According to r2SCAN, diffusion of the Si self-interstitial along the (114)[1-10] symmetric tilt grain boundary in C11b MoSi2 (remark: not checked against measurements) has an E_segr vs the same defect in bulk MoSi2 (<0 = bound) of -3.12 eV.